First-principles data

regular Si-O bond near the interface of orthorhombic Hf0.5Zr0.5O2(100) on amorphous SiO2, 0.6 Å into the amorphous SiO2 from interface 1, total charge 0, reaction: Si-O + H2 → Si-H + H-O; HSE (remark: one path at one site in one model; may include a change elsewhere in the stack; not checked against measurements); EIS − E(site⁰) − E(H₂, gas): -0.02 eV; ETS − E(site⁰) − E(H₂, gas): 2.72 eV; final-state energy on the reaction path, measured from the unreacted neutral site and isolated H₂: 2.05 eV
an O vacancy near the interface of amorphous SiO2 on monolayer MoS2, 2.5 Å into the amorphous SiO2 from interface 1, total charge 0, reaction: Si-Si + H2 → Si-H + H-Si; RPBE (remark: one path at one site in one model; not checked against measurements); EIS − E(site⁰) − E(H₂, gas): 0.01 eV; ETS − E(site⁰) − E(H₂, gas): 2.12 eV; final-state energy on the reaction path, measured from the unreacted neutral site and isolated H₂: -1.21 eV
a regular Al-O bond near the interface of Al2O3 on cation-terminated In0.5Ga0.5As(001), 1.3 Å into the amorphous Al2O3 from interface 1, the upper cation-terminated (001) face of In0.5Ga0.5As against Al2O3, total charge 0, reaction: among the atoms of Al-O + H2, a step that breaks Ga-O, O-Al, O-Al and H-H and forms Ga-H, In-O and O-H; RPBE (remark: one path at one site in one model; the start differs between HSE06 and r2SCAN; not checked against measurements); EIS − E(site⁰) − E(H₂, gas): 0.87 eV
regular Ga–O bond near the interface between amorphous InGaZnO₄ and amorphous HfO₂ on top of it, 1.4 Å into the amorphous InGaZnO4 from interface 2, total charge 0, reaction: among the atoms of Ga-O + H2, a step that breaks Ga-O and H-H and forms Ga-O, In-H, Zn-O and O-H; r²SCAN+rVV10 (remark: one path at one site in one model; not checked against measurements); EIS − E(site⁰) − E(H₂, gas): 1.35 eV; final-state energy on the reaction path, measured from the unreacted neutral site and isolated H₂: 1.23 eV